DFT results

[r2SCAN+rVV10] a single Ru adatom at an A step (with a square microfacet), with Sn in every third site of its edge, of Ru(0001) (remark: this method missed its lab check on barriers; the adatom is metastable, as it's lower once it enters or rearranges the surface; functionals disagree on its spin; the slab's magnetism may be an artefact; the added element's arrangement is assumed): E_a for hopping on the upper terrace = 0.530 eV, descent saddle-point energy for the hop mechanism, relative to the upper-edge adsorption site = 0.806 eV, Schwoebel barrier for hopping over the step edge (descent saddle less terrace saddle) = 0.505 eV, interlayer diffusion barrier by the exchange (push-out) mechanism, from the upper step edge = 0.410 eV, saddle-point energy for step descent by exchange relative to the terrace-diffusion saddle point = 0.109 eV
[GGA-PBEsol] a single Ru adatom at an A step (with a square microfacet) of Ag(111) (remark: the same calculation in r2SCAN+rVV10 missed its lab check on barriers; the adatom is metastable, as it's lower once it enters or rearranges the surface): E_a for hopping on the upper terrace = 0.065 eV, diffusion barrier for hopping along the lower step edge = 0.536 eV, descent saddle-point energy for the hop mechanism, relative to the upper-edge adsorption site = 0.795 eV, Schwoebel barrier for hopping over the step edge (descent saddle less terrace saddle) = 0.765 eV, interlayer diffusion barrier by the exchange (push-out) mechanism, from the upper step edge = 0.036 eV, saddle-point energy for step descent by exchange relative to the terrace-diffusion saddle point = 0.006 eV